With DFT-r2SCAN, we obtain for the (10-11) surface plane of CaCu5-type LaCo₅ (terminated by half a plane of Co, with Co and LaCo₂ beneath) a local magnetic moment of the topmost Co atoms of 2.01 μB.

With DFT-r2SCAN, we obtain for the (110) surface plane of tetragonal Fe₂NiPdN (space group P4/mmm) (terminated by half a plane of Fe, with NiPdN beneath) a local magnetic moment of the topmost Fe atoms of 2.88 μB, a local magnetic moment of the topmost Ni atoms of 0.36 μB and a local magnetic moment of the topmost Pd atoms of 0.44 μB.

With r2SCAN+rVV10, we obtain for the (101) surface plane of tetragonal BaMnBiF (space group P4/nmm) (Ba-terminated, with MnF beneath) a local magnetic moment of the topmost Mn atoms of 4.29 μB.

With r2SCAN+U, we obtain for the (0001) surface plane of rhombohedral NiMnF₆ (space group R-3) (terminated by half a plane of Ni, with 3 F beneath) a local magnetic moment of the topmost Ni atoms of 1.73 μB and a local magnetic moment of the topmost Mn atoms of 2.38 μB.